DFT results

According to r²SCAN, monoclinic Hf1 O5 Sc2 (space group C2/c) (remark: without LO-TO splitting) has an ω_max(Γ) of 748 cm^-1.
According to r²SCAN, tetragonal Ba4 Ni1 Zn1 (space group P4/mmm) (remark: without LO-TO splitting) has an ω_max(Γ) of 112 cm^-1.
According to GGA-PBEsol, triclinic Ge1 Li2 Mg1 S1 Se3 (space group P1) (remark: without LO-TO splitting) has an ω_max(Γ) of 390 cm^-1.
At the GGA-PBEsol level, cubic Hg1 Ni7 (space group Fm-3m) (remark: without LO-TO splitting) shows an ω_max(Γ) of 309 cm^-1.
According to GGA-PBEsol, Cd4ZnTe5 (space group R3m) (remark: without LO-TO splitting) has an ω_max(Γ) of 182 cm^-1.
At the r²SCAN level, rhombohedral Na1 S2 Sc1 (space group R-3m) (remark: without LO-TO splitting) shows an ω_max(Γ) of 369 cm^-1.
According to DFT-LDA, AlInGa2As3Sb (space group Amm2) (+4.5% biaxial strain in the (001) plane) (remark: without LO-TO splitting) has an ω_max(Γ) of 306 cm^-1.
At the r²SCAN level, cubic titanium trialuminide (+1% (001) biaxial strain, out-of-plane dimension fixed) (remark: without LO-TO splitting) shows an ω_max(Γ) of 350 cm^-1.